Computed values

[rev-vdW-DF2//r2SCAN+rVV10] pristine W(110), reaction HfCpCl3 → Hf(C5H5)Cl2* + Cl* (HfCpCl3 = trichloro(cyclopentadienyl)hafnium) at a full inhibitor layer of butanethiol (bound by BuSH → C4H9S* + ½ H2; 6.1 per nm²), simulation cell cross-section 1.48 nm² (remark: not checked against measurements; from a constrained structure, not a true saddle; its electronic state is in doubt): transition-state energy (relative to the separated reactants) = 5.33 eV, activation barrier (from the adsorbed state) = 5.62 eV
[rev-vdW-DF2//r2SCAN+rVV10] pristine Ru(0001), reaction SiH2(NEt2)2 → SiH(NEt2)2* + H* (SiH2(NEt2)2 = bis(diethylamino)silane) at a full inhibitor layer of butanethiol (bound by BuSH → C4H9S* + ½ H2; 5.7 per nm²), less one molecule per cell,, simulation cell cross-section 1.57 nm² (remark: not checked against measurements; an unconfirmed saddle): transition-state energy (relative to the separated reactants) = 0.91 eV, activation barrier (from the adsorbed state) = 1.50 eV